Within DFT (r2SCAN), a neutral missing O atom (VO) in ScGaB2O6 [No. 148] is found to have a vacancy-induced change in total magnetic moment of 0.00 μ_B.